Mn3GaN (Pm-3m) / r²SCAN / bulk modulus 110 GPa
Cu7Ge(1 1 1) surface (Fm-3m) / r²SCAN / surface energy 1.30 J/m2
Hf2Ni3Al5 (Cmc2_1) / r²SCAN / density 7.47 g/cm³ / energy above competing phases 53 meV/atom / cohesive energy 5.07 eV/atom / states at Fermi level 0.37 per eV per atom
KLiTiF6 (P312) / G₀W₀@r2SCAN / computed excess of the least direct gap over the band gap by G0W0, before the exciton 0.00 eV
Tl2S3 (Cc) / HSE06 / computed band gap 1.79 eV
Mn2RhPb (I-4m2), (213) surface / GGA-PBEsol / surface energy 1.23 J/m2
Mg2AgCd8(1 0 2) surface (P4/mmm) / r²SCAN / surface energy 0.65 J/m2
Pd3Au2Bi(0001) surface (P-3m1) / r²SCAN / surface energy 1.05 J/m2
Ba3Sr4O7 (R-3m) / the RPA on formation and cohesion (on r2SCAN's orbitals) / formation energy by the RPA -2.91 eV per atom / cohesive energy by the RPA 4.96 eV per atom
Ba8HfTi7O24 (I4mm) / r²SCAN / volume 13.1 Å³/atom
AlTiNbO6 (P4_2nm) / r²SCAN / volume 10.3 Å³/atom
AgCu2SbS4 (I-42m) / r²SCAN / shear modulus 22 GPa / Young's modulus 59 GPa